Computed values

When the potassium manganese chloride K2Mn3Cl8 (space group R-3m, #166) is calculated with r2SCAN+U+rVV10, the mh* (ab plane) is 2.4 m0 and the hole effective mass along the c axis is 42 m0.